gas-phase reaction Y(allyl)3 → Y(allyl)2 + allyl by PBE0-D3(BJ) => shortest Y-C distance to the leaving group in the reactant geometry 2.495 Å, d_max(Y-C) to the leaving ligand in the reactant 2.597 Å, summed Wiberg-Mayer bond order to the departing ligand 0.94, net Bader charge on the leaving group in the reactant -0.65 e, vertical electronic dissociation energy (unrelaxed fragments) 335 kJ mol⁻¹
gas-phase reaction Y(MeCp)3 → Y(MeCp)2 + MeCp by PBE0-D3(BJ) => shortest Y-C distance to the leaving group in the reactant geometry 2.644 Å, d_max(Y-C) to the leaving ligand in the reactant 2.710 Å, summed Wiberg-Mayer bond order to the departing ligand 0.98, net Bader charge on the leaving group in the reactant -0.64 e, vertical electronic dissociation energy (unrelaxed fragments) 424 kJ mol⁻¹